Computed values

Sr6ZrO8(100) surface (Fm-3m), Sr2ZrO4-terminated, with O beneath, from the bulk band edges by HSE06 => ionisation energy 5.26 eV
ZnInAlO4 (Cmcm), nitrogen substituting for oxygen, site 8g at 0.24 0.51 0.25 by r2SCAN with HSE06 band edges => (-/0) CTL above the VBM 1.47 eV, (-/0) CTL below the CBM 1.86 eV
ordered Hf0.5Zr0.5S3(001) surface (Pm), terminated by 2 S, with Hf beneath and, on the other side, terminated by 2 S, with Zr beneath by r2SCAN+rVV10 => averaged surface energy E_surf 0.17 J/m^2, cleavage energy 21.5 meV/Å^2, directionally averaged mean tensile surface stress f -0.1 N/m
w-AlN, titanium substituting for aluminum by HSE06 => (0/+) CTL above the VBM 3.56 eV, (0/+) CTL below the CBM 2.04 eV, (-/0) CTL above the VBM 4.95 eV, (-/0) CTL below the CBM 0.65 eV